First-principles data

HSE06-D3(BJ)//r2SCAN+rVV10 predicts that the reaction Ru(tmm)(CO)3 → RuC7H6O3* (in which its C bonds to the surface's O; Ru(tmm)(CO)3 = tricarbonyl(trimethylenemethane)ruthenium) on HfO$_{2}$ (amorphous, bare surface) (surface cell area 1.19 nm²) (remark: r2SCAN+rVV10 missed its lab check on barriers; one patch of a glass that a learned potential made; the adsorbed molecule has a nearly broken bond) has an activation barrier (from the adsorbed state) of 0.42 eV.

transition-state theory on optB88-vdW//r2SCAN+rVV10 gives the reaction C4H9S* → C4H9* + S* at a full inhibitor layer of butanethiol (bound by BuSH → C4H9S* + ½ H2; 5.3 per nm²) on 0.50 ML O/W(110) in the (2×1) phase (3-fold hollow sites) (surface cell area 1.70 nm²) (remark: r2SCAN+rVV10 missed its lab check on layers' densities and losses; a product that is written as adsorbed lies loose; the loss may only thin the layer; the product can fall back, so it assumes a further step that takes 1 s; the product is barely a minimum; the products may lie far above their lowest places; with estimated vibrations) a log10 of the net rate per site in s⁻¹, ignoring competing reactions (150 °C) of -10.4, a log10 of the net rate per site in s⁻¹, ignoring competing reactions (250 °C) of -8.4, a log10 of the net rate per site in s⁻¹, ignoring competing reactions (350 °C) of -7.0 and a log10 of the net rate per site in s⁻¹, ignoring competing reactions (450 °C) of -6.0.

transition-state theory on rev-vdW-DF2//r2SCAN+rVV10 gives W(CO)6 adsorbed on a full inhibitor layer of aniline (bound by aniline → C6H6N* + ½ H2; 4.5 per nm²) on clean TiN(100) (1.78 nm² surface unit cell, gas-phase pressure of 10 Pa) (remark: not checked against measurements; its electronic state is in doubt; with estimated vibrations) a log10 of the equilibrium fractional coverage by the intact molecule, ignoring reactions (250 °C) of -11.2.

transition-state theory on rev-vdW-DF2//r2SCAN+rVV10 gives the reaction [C3H4F3S]* + Ru(EtCp)2 → EtCp* + [C3H4F3S]Ru(EtCp) (Ru(EtCp)2 = bis(ethylcyclopentadienyl)ruthenium) at a full inhibitor layer of CF3C2H4SH (bound by CF3C2H4SH → C3H4SF3* + ½ H2; 5.7 per nm²) on clean Ru(0001) surface (1.57 nm² surface unit cell, gas-phase pressure of 10 Pa) (remark: not checked against measurements; an inhibitor lifts off the surface, over an unknown barrier; from a constrained structure, not a true saddle; includes a rearrangement of the surface; its electronic state is in doubt; the final products' energy is unknown; the top may be a constrained point on the way into the layer; with estimated vibrations) a log10 of the net rate per site in s⁻¹, ignoring competing reactions (150 °C) of -84.7, a log10 of the net rate per site in s⁻¹, ignoring competing reactions (250 °C) of -68.8 and a log10 of the net rate per site in s⁻¹, ignoring competing reactions (350 °C) of -58.0.

transition-state theory on optB88-vdW//r2SCAN+rVV10 gives Mo(CO)6 adsorbed on alpha-cristobalite SiO$_{2}$(101) with 4.9 surface NH$_{2}$ sites/nm² (1.63 nm² surface unit cell, gas-phase pressure of 10 Pa) (remark: not checked against measurements; the slab has a lower form; the surface is metastable, as it has a lower form) a log10 of the equilibrium fractional coverage by the intact molecule, ignoring reactions (250 °C) of -7.6.

transition-state theory on optB88-vdW//r2SCAN+rVV10 predicts that the reaction Mo(CO)6 → Mo(CO)5* + CO* (and then CO leaves to the gas) on Cu(100) with 0.5 ML Cl in fourfold hollows, c(2×2) (1.01 nm² surface unit cell, gas-phase pressure of 10 Pa) (remark: not checked against measurements) has a log10 of the rate constant of desorption of the gaseous product in s⁻¹ (250 °C) of 12.6.